| crystal | system | method | remark | molecular adsorption energy (negative if bound) [eV] |
|---|---|---|---|---|
| a-SiO2 with a surface OH coverage of 4.1 per nm² | (ethylcyclopentadienyl)(pyrrolyl)ruthenium adsorbed on a full inhibitor layer of (dimethylamino)trimethylsilane (bound by SiMe3(NMe2) + H* → SiC3H9* + C2H7N; 2.8 per nm²), slab cell with a surface area of 1.45 nm² | r2SCAN+rVV10 | not checked against measurements; one patch of a glass that a learned potential made; the slab has a lower form | -0.62 |